Crystal  Space group  Functional  Remark  Result
KLiAl2Sb2  P-6m2  r2SCAN+rVV10  -  largest principal effective mass of holes 1.42 m₀; energy separation between the highest and second-highest valence bands at the VBM k-point 0.60 eV; closest approach in energy of the next band to the lowest conduction band in the vicinity of the CBM 1.11 eV; minimum vertical separation between the two highest valence bands near the VBM 0.37 eV
Ca3SnSe4  Pm-3m  r2SCAN+rVV10  -  largest principal effective mass of holes 0.04 m₀; energy separation between the highest and second-highest valence bands at the VBM k-point 2.75 eV; closest approach in energy of the next band to the lowest conduction band in the vicinity of the CBM 0.00 eV; minimum splitting between the top two valence bands near the VBM 2.66 eV; maximum electron or hole effective mass over all directions 0.19 m₀
PbHgBr4  C2/m  DFT-r2SCAN  -  largest principal effective mass of holes 2.05 m₀; energy separation between the highest and second-highest valence bands at the VBM k-point 0.47 eV; closest approach in energy of the next band to the lowest conduction band in the vicinity of the CBM 1.66 eV; minimum splitting between the top two valence bands near the VBM 0.35 eV; average effective mass of the heavier carrier (r2SCAN) 1.37 m₀; r2SCAN ratio of the larger to the smaller of the average electron and hole effective masses 2.45
Li2Mg4O5  R-3m  a calculation of effective masses (r2SCAN on HSE06's structure, without spin-orbit coupling)  or more  largest principal effective mass of holes 50 m₀
NiCr2Se2S2  C2/m  DFT-r2SCAN  -  largest principal effective mass of holes 1.80 m₀; energy separation between the highest and second-highest valence bands at the VBM k-point 0.25 eV; closest approach in energy of the next band to the lowest conduction band in the vicinity of the CBM 0.28 eV; minimum splitting between the top two valence bands near the VBM 0.08 eV
Tl2Sn2S3  C2/c  DFT-r2SCAN  -  largest principal effective mass of holes 6.12 m₀; density of states effective mass of holes m_dh 1.77 m₀; energy separation between the highest and second-highest valence bands at the VBM k-point 0.57 eV; minimum splitting between the top two valence bands near the VBM 0.00 eV; maximum electron or hole effective mass over all directions 6.12 m₀
CrSI  Pmmn  r2SCAN+rVV10  -  largest principal effective mass of holes 3.49 m₀; energy separation between the highest and second-highest valence bands at the VBM k-point 0.34 eV; closest approach in energy of the next band to the lowest conduction band in the vicinity of the CBM 0.00 eV; minimum splitting between the top two valence bands near the VBM 0.03 eV
Sr3Mn4Hg2P6  C2/m  r2SCAN+rVV10  -  largest principal effective mass of holes 2.00 m₀; energy separation between the highest and second-highest valence bands at the VBM k-point 0.03 eV; closest approach in energy of the next band to the lowest conduction band in the vicinity of the CBM 0.28 eV; minimum splitting between the top two valence bands near the VBM 0.00 eV; absolute CBM offset between spin channels 0.00 eV; splitting between the spin-up and spin-down valence band maxima 0.00 eV
Tl4SrSe3  I4/mcm  r2SCAN+rVV10  -  largest principal effective mass of holes 0.33 m₀; energy separation between the highest and second-highest valence bands at the VBM k-point 1.04 eV; closest approach in energy of the next band to the lowest conduction band in the vicinity of the CBM 0.64 eV; minimum splitting between the top two valence bands near the VBM 0.85 eV; mean effective mass m* of the heavier charge carrier 0.21 m₀; contrast between electron and hole directions 1.4
HgReO4  P-1  r2SCAN+rVV10  -  largest principal effective mass of holes 2.16 m₀; energy separation between the highest and second-highest valence bands at the VBM k-point 1.34 eV; closest approach in energy of the next band to the lowest conduction band in the vicinity of the CBM 0.43 eV; minimum splitting between the top two valence bands near the VBM 1.20 eV; absolute CBM offset between spin channels 0.00 eV; splitting between the spin-up and spin-down valence band maxima 0.00 eV
Mg2InSbO6  R3  DFT-r2SCAN  -  largest principal effective mass of holes 4.87 m₀; energy separation between the highest and second-highest valence bands at the VBM k-point 0.18 eV; closest approach in energy of the next band to the lowest conduction band in the vicinity of the CBM 3.86 eV; minimum splitting between the top two valence bands near the VBM 0.02 eV
In3AsSe3  Cm  r2SCAN+rVV10  -  largest principal effective mass of holes 3.17 m₀; energy separation between the highest and second-highest valence bands at the VBM k-point 0.52 eV; closest approach in energy of the next band to the lowest conduction band in the vicinity of the CBM 1.32 eV; minimum splitting between the top two valence bands near the VBM 0.22 eV
Na2Ge(BO3)2  R-3m  DFT-r2SCAN  -  largest principal effective mass of holes 10.95 m₀; energy separation between the highest and second-highest valence bands at the VBM k-point 0.53 eV; closest approach in energy of the next band to the lowest conduction band in the vicinity of the CBM 1.81 eV; minimum splitting between the top two valence bands near the VBM 0.36 eV
HgSi2O4  Imma  DFT-r2SCAN  or more  largest principal effective mass of holes 50 m₀
Ca2SnO4  Pbam  DFT-r2SCAN  -  largest principal effective mass of holes 4.16 m₀; energy separation between the highest and second-highest valence bands at the VBM k-point 0.05 eV; closest approach in energy of the next band to the lowest conduction band in the vicinity of the CBM 1.30 eV; minimum splitting between the top two valence bands near the VBM 0.00 eV; absolute CBM offset between spin channels 0.00 eV; splitting between the spin-up and spin-down valence band maxima 0.00 eV
SrZn2O3  Immm  DFT-r2SCAN  -  largest principal effective mass of holes 7.15 m₀; energy separation between the highest and second-highest valence bands at the VBM k-point 0.87 eV; closest approach in energy of the next band to the lowest conduction band in the vicinity of the CBM 2.90 eV; minimum splitting between the top two valence bands near the VBM 0.64 eV